When the reaction CH3CH2OH* → CH2CH2OH* + H* on Rh(111) precovered with 1.9 (MeCp) per nm² (1.57 nm² cell) is calculated with optB88-vdW//rev-vdW-DF2 (remark: the same calculation in rev-vdW-DF2 missed its lab check on clean surfaces' barriers; any barrier to entering the layer is left out), the apparent activation barrier, referenced to the gas-phase reactant is 0.11 eV.